## cyclo[CH(CH2CH3)CH2CH2CH2CH2CH2] adsorbed on Ru(0001)
rev-vdW-DF2 results
maximum C–C bond distance in the adsorbate: 1.53 Å
carbon–hydrogen bond length in the adsorbate: 1.14 Å